Computed values

According to r2SCAN, Zr2N (I41/amd) has a L* (CIELAB colour) of 77, a colour parameter a* of 0.00, a colour coordinate b* of 2 and a C* (CIELAB color) of 2. According to r2SCAN, BaYMg2 (P4/mmm) has a L* (CIELAB colour) of 75, a colour parameter a* of 2, a colour coordinate b* of -7 and a C* (CIELAB color) of 7. According to r2SCAN, Sc2Ta3C4 (C2/m) has a L* (CIELAB colour) of 72, a colour parameter a* of 1, a colour coordinate b* of 6 and a C* (CIELAB color) of 6. At the r2SCAN level, Ca2LaMg2In2 (R-3m) shows a L* (CIELAB colour) of 77, a colour parameter a* of -2, a colour coordinate b* of 3 and a C* (CIELAB color) of 4. At the r2SCAN level, RhPtGa3 (Immm) shows a L* (CIELAB colour) of 80, a colour parameter a* of 1, a colour coordinate b* of 4 and a C* (CIELAB color) of 5. According to r2SCAN, Ca2ZrIr4Ga3 (P-4m2) has a L* (CIELAB colour) of 76, a colour parameter a* of 3, a colour coordinate b* of 7 and a C* (CIELAB color) of 7. According to r2SCAN, Y3ZrNi8 (R3m) has a L* (CIELAB colour) of 83, a colour parameter a* of 3, a colour coordinate b* of 6 and a C* (CIELAB color) of 6. According to r2SCAN, HgIn (R-3m) has a L* (CIELAB colour) of 88, a colour parameter a* of 3, a colour coordinate b* of -5 and a C* (CIELAB color) of 6. At the r2SCAN level, HfAuZn3 (Pnma) shows a L* (CIELAB colour) of 81, a colour parameter a* of 0.00, a colour coordinate b* of 0.00 and a C* (CIELAB color) of 0.00. According to r2SCAN, Mg3Ir3Cu2B (P-62m) has a L* (CIELAB colour) of 75, a colour parameter a* of 0.00, a colour coordinate b* of 2 and a C* (CIELAB color) of 2. According to r2SCAN+rVV10, Ga4BiAs3 (P-43m) has a L* (CIELAB colour) of 69, a colour parameter a* of 1, a colour coordinate b* of -1 and a C* (CIELAB color) of 1. According to r2SCAN, Ca2SnBiN (P4/mmm) has a L* (CIELAB colour) of 77, a colour parameter a* of 4, a colour coordinate b* of 1 and a C* (CIELAB color) of 4. According to r2SCAN, BaCu4Al8 (I4/mmm) has a L* (CIELAB colour) of 85, a colour parameter a* of 0.00, a colour coordinate b* of -4 and a C* (CIELAB color) of 4. According to r2SCAN, Sr2Pd3AuZn4 (P-4m2) has a L* (CIELAB colour) of 86, a colour parameter a* of -2, a colour coordinate b* of 10 and a C* (CIELAB color) of 10. At the r2SCAN level, MnFe3Al4 (P4/mmm) shows a L* (CIELAB colour) of 76, a colour parameter a* of 2, a colour coordinate b* of 2 and a C* (CIELAB color) of 2. According to r2SCAN, Ca8PdAu2 (C2/m) has a L* (CIELAB colour) of 86, a colour parameter a* of -1, a colour coordinate b* of 5 and a C* (CIELAB color) of 6.